We ran r2SCAN+D3(BJ)-ATM on the neutral $\mathrm{V_{Sn}}$ defect in SnGeO$_{4}$ in Cmmm (pure-element reservoirs, 24-atom supercell) and found that its E$_{form}$ is 12.07 eV.
We ran PET-OMat-S (machine-learned potential) on the neutral $\mathrm{V_{In}}$ defect in In$_{3}$Al$_{2}$GaN$_{6}$ in P31m (pure-element reservoirs, 36-atom supercell) and found that its E$_{form}$ is 5.76 eV.
When the neutral $\mathrm{Ni_{Cu}}$ defect in NiCu$_{2}$ in I4/mmm (copper-rich, 27 atoms/cell) is calculated with SevenNet-l3i5 (machine-learned potential), the E$_{form}$ is 0.16 eV.
We ran r²SCAN on the neutral $\mathrm{V_{Si}}$ defect (site 2 of 4) in SnSi$_{2}$Ge$_{3}$ in P3m1 (pure-element reservoirs, 48-atom supercell) and found that its E$_{form}$ is 2.65 eV.
We ran r2SCAN+rVV10 on the neutral $\mathrm{V_{Se}}$ defect (site 3 of 3) in MoWSSe$_{3}$ in P3m1 (pure-element reservoirs, 24-atom supercell) (remark: doubtful: it includes the strain energy of another functional's geometry) and found that its E$_{form}$ is 2.94 eV.
We ran GGA-PBEsol on the neutral $\mathrm{Pa_{i}}$ defect in Na$_{3}$PaF$_{8}$ (sodium octafluoroprotactinate(V)) in I4/mmm (pure-element reservoirs, 24-atom supercell) (remark: doubtful) and found that its E$_{form}$ is 3.63 eV.
When a neutral Ni vacancy in L10 NiPt in P4/mmm (32-atom cell, Pt-rich) is calculated with GGA-PBEsol, the E$_{form}$ is 1.16 eV.
We ran PET-MAD-S 1.6 (machine-learned potential) on the neutral $\mathrm{Mo_{W}}$ defect (site 2 of 2) in W$_{3}$MoS$_{8}$ in P-6m2 (pure-element reservoirs, 48-atom supercell) (remark: doubtful: it includes the strain energy of another functional's geometry) and found that its E$_{form}$ is -0.19 eV.
When the neutral $\mathrm{S_{Se}}$ defect (site 3 of 3) in Cd$_{2}$Zn$_{2}$SSe$_{3}$ in Pm (pure-element reservoirs, 32-atom supercell) is calculated with r²SCAN, the E$_{form}$ is -0.06 eV.
We ran r²SCAN on the neutral $\mathrm{Y_{Pb}}$ defect in MgAgAs-type YAuPb (pure-element reservoirs, 24-atom supercell) and found that its E$_{form}$ is 1.37 eV.
We ran PBE+rVV10L on the neutral $\mathrm{V_{P}}$ defect in Al$_{2}$PAs in P3m1 (pure-element reservoirs, 36-atom supercell) (remark: doubtful: it includes the strain energy of another functional's geometry) and found that its E$_{form}$ is 3.86 eV.
We ran optB88-vdW on the neutral $\mathrm{V_{Sn}}$ defect (next to 3 Se and 3 Te) in Sn$_{2}$S$_{2}$SeTe in P3m1 (biaxially strained by -0.75% in the (0001) plane (ordered-cell indices), supercell of 24 atoms, chemical potentials of the pure elements) (remark: doubtful: it includes the strain energy of another functional's geometry) and found that its E$_{form}$ is 1.43 eV.
When the neutral $\mathrm{O_{i}}$ defect in NbSeTe in P-6m2 (pure-element reservoirs, 24-atom supercell) is calculated with PBE+D3(BJ), the E$_{form}$ is -2.22 eV.
When the neutral $\mathrm{V_{Zn}}$ defect (site 1 of 4) in ZnS (zinc sulfide) in R3m (zinc-rich, 32 atoms/cell) is calculated with PET-OMat-S (machine-learned potential), the E$_{form}$ is 3.90 eV.
We ran GGA-PBEsol on a neutral N vacancy in TaNbCN in R3m (28-atom cell, from the pure elements) and found that its E$_{form}$ is 1.56 eV.
When the neutral $\mathrm{V_{Zn}}$ defect in CaZnF$_{4}$ in C2/c (pure-element reservoirs, 24-atom supercell) is calculated with GGA-PBEsol, the E$_{form}$ is 8.26 eV.